Computed values

We ran r²SCAN+rVV10 on the band of the O-H stretch of OH bonded to B (one mode per cell) at the reacting site before the step B-O-H* + HfCl4 → B-O-HfCl3* + HCl (earlier: BCl3 binds at O-H and loses Cl as HCl, then H2O replaces the grafted group's Cl with OH, releasing HCl (twice)) on SiO₂(101) (α-cristobalite, 4.9 single silanols/nm²) (supercell cross-section 1.6 nm²) and found that its average bond length for the stretching mode is 0.962 Å and its bond-parallel Cartesian force constant k∥ between the two bonded atoms is 49.1 eV/Å².

We ran rev-vdW-DF2 on the band of the antisymmetric C-H stretch of CH3 bonded to two Zn (the lower in wavenumber of 2 such; one mode per cell) at the reacting site after the step AlMe2* → AlMe* + Me* (earlier: AlMe3 monomer dissociates at its bond to Me) on bare amorphous InGaZnO4 (1.2 nm² cell) (remark: one small patch, and a learned potential made the glass; the product may have lower forms) and found that its average bond length for the stretching mode is 1.107 Å.